First-principles data

According to DFT (LDA), CuInSe₂ in R3m, No. 160 has a lowest optical-branch frequency at the BZ center (negative for an imaginary mode) of 35.49 cm-1.